beta-gallium oxide (No. 12), point defect Cr_Ga, q = +3, 4-fold coordinated Ga site, host Ga–O bond lengths 1.84–1.87 Å by r²SCAN (remark: such values missed their lab check) → initial-state O 1s core-level shift ΔEB with respect to the perfect crystal for the atom at 1.6 Å from the defect centre 3.29 eV, oxygen 1s initial-state core-level shift (CLS) in binding energy with respect to the pristine crystal, for the one atom with the lower value among 2 inequivalent types 1.7 Å from the center of the defect 2.76 eV, initial-state ΔEB(O 1s) w.r.t. perfect crystal (avg. of 2 atoms at r = 1.7 Å from defect center, higher-valued of 2 site types at this r) 3.18 eV, initial-state O 1s core-level binding energy shift relative to the pristine crystal, averaged over 2 atoms at 3.3 Å from the defect center (lower value of 2 inequivalent site types at that distance) 0.89 eV, initial-state ΔEB(O 1s) w.r.t. perfect crystal (avg. of 2 atoms at r = 3.3 Å from defect center, higher-valued of 2 site types at this r) 1.05 eV, initial-state chemical shift of the O 1s binding energy with respect to the defect-free host, averaged over 4 atoms located 3.4 Å from the center of the defect 1.04 eV